Calculated properties

Crystal & Symmetry & System & Method & Remark & Result \\
\hline
m-hafnia & - & Ca$_{\mathrm{Hf}}$-H$_{\mathrm{i}}$, N↑ − N↓ equivalent to 0 μB at q = +1 and 1 μB at q = 0, higher-lying local minimum at q = 0 & HISS & one charge is never the lowest (negative U); such values missed their lab check & vertical emission energy for radiative electron capture at charge state +1 0.16 eV \\
HZO & Pc & C$_{\mathrm{O}}$-H$_{\mathrm{i}}$, at an O site coordinated by 2 Hf and 2 Zr (mean distance 2.19 Å), magnetic moment 1 μB in charge state -2 and 0 μB in charge state -3, metastable configuration in charge state -2 & DFT-r2SCAN & one charge is never the lowest (negative U); the host also self-traps holes; such energies were too low in their lab check & vertical optical emission energy, defect to valence band, charge -3 before capture 1.36 eV; vertical absorption energy for exciting a valence band electron to the defect at charge -2 3.16 eV \\